Task: estimate the r²SCAN result for P trapped at a vacancy in Pd (Fm-3m) (P next to 8 Pd) (remark: run without spin, though r2SCAN would give the crystal moments).
Answer: vibrational energy ħω of P in the fixed host (lowest of three modes) 18 meV, vibrational energy ħω of P in the fixed host (middle of three modes) 21 meV and vibrational energy ħω of P in the fixed host (highest of three modes) 25 meV

Task: estimate the r²SCAN result for P trapped at a vacancy of Si in WSi2 (I4/mmm) (P next to 5 W and 9 Si).
Answer: vibrational energy ħω of P in the fixed host (lowest of three modes) 38 meV, vibrational energy ħω of P in the fixed host (middle of three modes) 38 meV and vibrational energy ħω of P in the fixed host (highest of three modes) 41 meV